Calculated properties

We ran r2SCAN+D3(BJ)-ATM on the (10-11) surface of hexagonal NbCu2 intermetallic in P6/mmm, No. 191 (film 10.5 angstroms in thickness) and found that its surface energy per unit area is 2.44 J/m^2. We ran r2SCAN on the (11-20) surface of trigonal Mg3Pd4Al2 intermetallic in P-3m1, No. 164 (film 8.7 angstroms in thickness) and found that its surface energy per unit area is 1.24 J/m^2. When the (11-20) surface of CdHgS2 in P3m1 (6.2 Å film) is calculated with r2SCAN (remark: doubtful: it includes the strain energy of another functional's geometry), the surface energy per unit area is 0.34 J/m^2. When the (11-20) surface of hexagonal C2Mo3N2Ta in P-6m2, No. 187 (film 5.8 angstroms in thickness) is calculated with PBEsol, the surface energy per unit area is 3.16 J/m^2. We ran r2SCAN on the (010) surface of orthorhombic TiCoP (titanium cobalt phosphide) in Pnma, No. 62 (film 3.5 angstroms in thickness) and found that its surface energy per unit area is 2.62 J/m^2. When the (11-20) surface of Pb5Se2Te3 in R-3m (8.9 Å film) is calculated with PBEsol, the surface energy per unit area is 0.33 J/m^2. We ran PBEsol on the (100) surface of Nb8In in I4/mmm (14.7 Å film) and found that its surface energy per unit area is 2.73 J/m^2. When the (110) surface of tetragonal FeRhPd intermetallic in P4/nmm, No. 129 (film 5.7 angstroms in thickness) is calculated with r2SCAN (remark: doubtful: it includes the strain energy of another functional's geometry), the surface energy per unit area is 2.04 J/m^2.